Computed values

With HSE, we obtain for half-Heusler TbPtSb (remark: doubtful) a theoretical energy gap of 0.85 eV.